Simulation summary

When the (10-10) surface of La3AlTiS7 (P63) is calculated with r²SCAN (remark: on (10−10), C next to La, H to S), the r2SCAN E_act for surface dissociation of CH4 (gas-phase initial state) is 1.12 eV, the r²SCAN barrier height ΔE‡ for dissociating adsorbed CH4 is 1.39 eV, the r2SCAN transition-state energy for CH4 dissociation is 1.12 eV and the final-state energy for CH4 dissociation onto adjacent sites (r2SCAN) is 1.02 eV.
We ran r²SCAN on the orthorhombic Pd3Se(112) surface (Cmcm, No. 63) (remark: on (112), next to Pd) and found that its r2SCAN E_act for surface dissociation of CH4 (gas-phase initial state) is 0.73 eV, its r²SCAN barrier height ΔE‡ for dissociating adsorbed CH4 is 0.94 eV, its r2SCAN transition-state energy for CH4 dissociation is 0.73 eV and its final-state energy for CH4 dissociation onto adjacent sites (r2SCAN) is 0.49 eV.
When the cubic Bi4Ni3Ca3(110) surface (I-43d, No. 220) is calculated with r²SCAN (remark: on (110), next to Ni), the r2SCAN E_act for surface dissociation of CH4 (gas-phase initial state) is 0.91 eV, the r²SCAN barrier height ΔE‡ for dissociating adsorbed CH4 is 1.13 eV and the r2SCAN transition-state energy for CH4 dissociation is 0.91 eV.
We ran r²SCAN on the cubic Pd37Se30(100) surface (Pm-3m, No. 221) (remark: on the Se side of (100), next to Pd) and found that its r2SCAN E_act for surface dissociation of CH4 (gas-phase initial state) is 1.09 eV, its r2SCAN transition-state energy for CH4 dissociation is 1.09 eV and its final-state energy for CH4 dissociation onto adjacent sites (r2SCAN) is 0.84 eV.
When the orthorhombic Nb3Hf2Ge4(010) surface (Pnma, No. 62) is calculated with r²SCAN (remark: on (010), next to Hf and Nb), the r2SCAN E_act for surface dissociation of CH4 (gas-phase initial state) is 0.78 eV, the r2SCAN transition-state energy for CH4 dissociation is 0.78 eV and the final-state energy for CH4 dissociation onto adjacent sites (r2SCAN) is 0.08 eV.
When the cubic TiMg6O8(311) surface (Fm-3m, No. 225) is calculated with r²SCAN (remark: on (311), C next to Mg, H to Mg and O), the r2SCAN E_act for surface dissociation of CH4 (gas-phase initial state) is 0.07 eV, the r²SCAN barrier height ΔE‡ for dissociating adsorbed CH4 is 0.42 eV and the r2SCAN transition-state energy for CH4 dissociation is 0.07 eV.
When the hexagonal SrO(11-28) surface (P6_3/mmc, No. 194) is calculated with r²SCAN (remark: on (11−28), C next to Sr, H to O and Sr), the r2SCAN E_act for surface dissociation of CH4 (gas-phase initial state) is 0.38 eV, the r²SCAN barrier height ΔE‡ for dissociating adsorbed CH4 is 0.58 eV and the r2SCAN transition-state energy for CH4 dissociation is 0.38 eV.
When the tetragonal CuPt14IrSi8(112) surface (P-42m, No. 111) is calculated with r²SCAN (remark: on the IrPt6Cu side of (112), next to Ir), the r2SCAN E_act for surface dissociation of CH4 (gas-phase initial state) is 0.34 eV, the r²SCAN barrier height ΔE‡ for dissociating adsorbed CH4 is 0.47 eV, the r2SCAN transition-state energy for CH4 dissociation is 0.34 eV and the final-state energy for CH4 dissociation onto adjacent sites (r2SCAN) is -0.04 eV.
We ran r²SCAN on the (111) surface of beta-ZrSi (Cmcm) (remark: on (111), C next to Zr, H to Si and Zr) and found that its r2SCAN E_act for surface dissociation of CH4 (gas-phase initial state) is 0.95 eV, its r2SCAN transition-state energy for CH4 dissociation is 0.95 eV and its final-state energy for CH4 dissociation onto adjacent sites (r2SCAN) is 0.45 eV.
We ran r²SCAN on the orthorhombic ThSi(010) surface (Cmcm, No. 63) (remark: on (010), C next to Th, H to Si and Th) and found that its r2SCAN E_act for surface dissociation of CH4 (gas-phase initial state) is 0.80 eV, its r²SCAN barrier height ΔE‡ for dissociating adsorbed CH4 is 0.89 eV and its r2SCAN transition-state energy for CH4 dissociation is 0.80 eV.
When the hexagonal HfLi8O6(10-10) surface (P6_3cm, No. 185) is calculated with r²SCAN (remark: on (10−10), C next to Li, H to Li and O), the r2SCAN E_act for surface dissociation of CH4 (gas-phase initial state) is 0.80 eV, the r²SCAN barrier height ΔE‡ for dissociating adsorbed CH4 is 0.94 eV and the r2SCAN transition-state energy for CH4 dissociation is 0.80 eV.
When the cubic Ir7Li4As6(211) surface (Im-3m, No. 229) is calculated with r²SCAN (remark: on (211), next to Ir), the r2SCAN E_act for surface dissociation of CH4 (gas-phase initial state) is 0.41 eV, the r²SCAN barrier height ΔE‡ for dissociating adsorbed CH4 is 0.59 eV and the r2SCAN transition-state energy for CH4 dissociation is 0.41 eV.
When the half-Heusler RuZrTe(110) surface is calculated with r²SCAN (remark: on (110), C next to Ru and Zr, H to Ru), the r2SCAN E_act for surface dissociation of CH4 (gas-phase initial state) is 0.32 eV, the r²SCAN barrier height ΔE‡ for dissociating adsorbed CH4 is 0.58 eV and the r2SCAN transition-state energy for CH4 dissociation is 0.32 eV.
We ran r²SCAN on the orthorhombic AlCo5Zr4Y8(010) surface (Immm, No. 71) (remark: on (010), next to Zr) and found that its r2SCAN E_act for surface dissociation of CH4 (gas-phase initial state) is 0.42 eV, its r²SCAN barrier height ΔE‡ for dissociating adsorbed CH4 is 0.66 eV and its r2SCAN transition-state energy for CH4 dissociation is 0.42 eV.
When the (11-2) surface of Mn3Ga4 (C2/m) is calculated with r²SCAN (remark: on (11−2), next to Mn), the r2SCAN E_act for surface dissociation of CH4 (gas-phase initial state) is 1.12 eV, the final-state energy for CH4 dissociation onto adjacent sites (r2SCAN) is 0.55 eV and the r2SCAN transition-state energy for CH4 dissociation is 1.12 eV.
We ran r²SCAN on the β-NaFeO2-type MgSiN2(010) surface (remark: on (010), C next to Mg, H to Mg and N) and found that its r2SCAN E_act for surface dissociation of CH4 (gas-phase initial state) is 0.62 eV, its r²SCAN barrier height ΔE‡ for dissociating adsorbed CH4 is 0.82 eV and its r2SCAN transition-state energy for CH4 dissociation is 0.62 eV.